Within transition-state theory on r²SCAN+rVV10, the etch step (*O)SiF3 + HF(g) + HF(g) → *OH + HF(g) + SiF4(g) (HF breaking the last Si-O back bond, with a second HF as the proton's relay; once the site has reacted with 2 HF) on a-SiO2 slab carrying 1.4 free OH per nm² of surface (at the Si that starts bonded to F at 1.56, F at 1.57, F at 1.58 and O at 1.59 Å, whose 1.59 Å bond breaks, 1.45 nm² cell) (remark: this method missed its lab check on barriers; a higher saddle may lie on the way; one patch of a glass that a learned potential made; one site of one small amorphous model; the products lie above the transition state; the surface is metastable, as it has a lower form) is found to have a log10 of the forward rate constant (s⁻¹) at 25 °C, starting from the adsorbed reactant of -3.1, a log10 of the forward rate constant (s⁻¹) at 250 °C, starting from the adsorbed reactant of 3.1 and a log10 of the forward rate constant (s⁻¹) at 600 °C, starting from the adsorbed reactant of 6.4.
Within transition-state theory on r²SCAN+rVV10, the etch step (*N)2Si(OH)2 + H2O(g) + H2O(g) → (*N)Si(OH)3 + *NH + H2O(g) (H2O breaking the Si-N back bond, with a second H2O as the proton's relay; once the site has reacted with 1 H2O) on amorphous Si3N4 with 4.3 NH2 and 4.3 NH per nm² (at the Si that starts bonded to O at 1.65, O at 1.66, N at 1.74 and N at 1.74 Å, whose 1.74 Å bond breaks, 1.16 nm² cell) (remark: this method missed its lab check on barriers; its edge-sharing tetrahedra may be unusually reactive; one patch of a glass that a learned potential made; one site of one small amorphous model; the surface is metastable, as it has a lower form) is found to have a log10 of the forward rate constant (s⁻¹) at 25 °C, starting from the adsorbed reactant of -10.7, a log10 of the forward rate constant (s⁻¹) at 250 °C, starting from the adsorbed reactant of -0.5 and a log10 of the forward rate constant (s⁻¹) at 600 °C, starting from the adsorbed reactant of 4.9.
Within transition-state theory on rev-vdW-DF2//r²SCAN+rVV10, the reaction Ga(C2H5)2* → GaH(C2H5)* + C2H4(g) (β-hydride elimination; the group's β H atom goes to the Ga atom that bore the alkyl) at the two atoms of one dimer (Ge-Ga(C2H5)2 and Ge-H) on otherwise H-covered Si(001)-2×1, with its top layer of Ge (2.36 nm² cell) (remark: not checked against measurements; the products lie above the transition state) is found to have a log₁₀[k(400 °C)/s⁻¹] for the barrier-crossing step of 3.5, a log₁₀[k(600 °C)/s⁻¹] for the barrier-crossing step of 5.5, a log₁₀[k(800 °C)/s⁻¹] for the barrier-crossing step of 6.8 and a log₁₀[k(1000 °C)/s⁻¹] for the barrier-crossing step of 7.7.